DFT results

InAu2Sb (indium gold antimonide) [P-6m2]
functional: DFT-PBEsol
phonon-limited resistivity at 300 K: 14.2 μΩ cm

hexagonal tungsten monocarbide [P-6m2]
functional: DFT-PBE
density of states within about 0.2 eV of the Fermi level: 0.149 states/eV per atom
Drude plasma energy (mean over directions): 3.223 eV
Drude plasma energy (in the basal plane): 3.245 eV
Drude plasma energy (along c): 3.179 eV
resistivity times mean free path, ρλ (mean over directions): 25.70 10⁻¹⁶ Ω m²
resistivity times mean free path, ρλ (in the basal plane): 24.49 10⁻¹⁶ Ω m²

Pt-Au compound PtAu [P4/mmm]
functional: DFT-PBEsol
density: 20.41 g/cm³
mean distance to the nearest neighbour: 2.803 Å
mean distance from Pt to its 12 nearest neighbours: 2.825 Å
mean distance from Au to its 12 nearest neighbours: 2.825 Å

Nb2MoCN2 [P3m1]
functional: DFT-PBEsol
bulk modulus: 344 GPa